3C-CSi (F-43m), silicon vacancy (VSi), ground-state structure at each charge state q by DD-r²SCAN (remark: the same atoms are lower as another defect; the spin is unsure; not checked against measurements) → transition level above valence band (+1/0) 0.10 eV, pressure coefficient of the transition level's height above the valence band (+1/0) 1 meV/GPa, pressure coefficient of the transition level's depth below the conduction band (+1/0) -3 meV/GPa
decomposition of adsorbed Ta(NH3)Cl4 to adsorbed Ta(NH2)Cl4 and adsorbed H on the nitrogen-terminated (10-11) face of ε-TaN by RPBE//rev-vdW-DF2 → activation barrier from the adsorbed reactant 1.26 eV
L10 PtZn, crystal structure from r2SCAN by HSE06 → mean Fermi velocity 14.4 ×10⁵ m/s
Ge by r²SCAN → distance from Ge to Ge (the 4 nearest Ge) 2.46 Å, stretching force constant between Ge and Ge (the 4 nearest Ge) 6.8 eV/Å²
bilayer of GaSe-type Ga2SSe (Se-Ga-Ga-S from the bottom) on H-MoTe2 in AbA CbbC stacking, sites labeled bottom to top, uppercase for anions and lowercase for cations, strained to the same lattice parameter by HSE06-D3(BJ) on r²SCAN+rVV10 geometries (remark: not checked against measurements) → electrostatic potential step (vacuum above minus below) -156.6 mV
the reaction CH2NCH2* → CH2NCH* + H* on Ir(111) by harmonic transition-state theory on r²SCAN+rVV10//rev-vdW-DF2 (remark: the same calculation in rev-vdW-DF2 missed its lab check on barriers) → log10 of the forward rate constant in s⁻¹ (200 °C) 8.9, log10 of the forward rate constant in s⁻¹ (300 °C) 9.6, log10 of the forward rate constant in s⁻¹ (400 °C) 10.2, log10 of the backward rate constant in s⁻¹ (300 °C, per site at unit coverages) 6.3
orthorhombic Cu2GeSe3, r²SCAN geometry, a < c < b setting by r²SCAN + spin-orbit coupling (remark: it has a gap, or nearly one, in some functional, so may be no metal) → ballistic conductance per area (across the (001) plane) 0.0509 ×10¹⁵ S/m², ballistic conductance per area (across the (100) plane) 0.0814 ×10¹⁵ S/m², ballistic conductance per area (across the (010) plane) 0.0314 ×10¹⁵ S/m², ballistic conductance per area (across the (110) plane) 0.0783 ×10¹⁵ S/m², ballistic conductance per area (across the (101) plane) 0.0748 ×10¹⁵ S/m², ballistic conductance per area (across the (011) plane) 0.0486 ×10¹⁵ S/m²
NH3 on S's site in free-standing monolayer 2H-MoS2 by rev-vdW-DF2 (remark: the same atoms are lower as another defect; a lower bound, as the guest's own compounds aren't counted; not checked against measurements) → formation energy when neutral (Mo-rich, with N from N2 gas and H from H2 gas) 0.45 eV, formation energy when neutral (S-rich, with N from N2 gas and H from H2 gas) 1.79 eV